Computed values

Q: What does GFN1-xTB (tight binding) give for FeSi-type cobalt monosilicide (under uniaxial strain of -1% in the [001] direction)?
A: The energy difference ΔE with respect to the unstrained lattice is 0.889 meV atom⁻¹ and the longitudinal stress in uniaxial tension (+) or compression (−) is -2.523 GPa.

Task: estimate the PET-OMAD-S (machine-learned potential) result for La2PbS4 (I-42d) (-0.8% biaxial strain in the (110) plane).
Answer: energy difference ΔE with respect to the unstrained lattice 0.859 meV atom⁻¹ and mean in-plane stress σ∥ (positive = tensile) -0.725 GPa

Task: estimate the PET-OMAD-S (machine-learned potential) result for Ga₃Li (Pm-3m, No. 221) (biaxially strained by -0.8% in the (111) plane).
Answer: energy difference ΔE with respect to the unstrained lattice 0.432 meV atom⁻¹ and mean in-plane stress σ∥ (positive = tensile) -0.584 GPa

Task: estimate the DFT (PBEsol) result for Ba₃ZrTi₂O₉ (Pmm2, No. 25) (under uniaxial strain of +2% in the [001] direction).
Answer: energy difference ΔE with respect to the unstrained lattice 2.159 meV atom⁻¹ and longitudinal stress in uniaxial tension (+) or compression (−) 2.634 GPa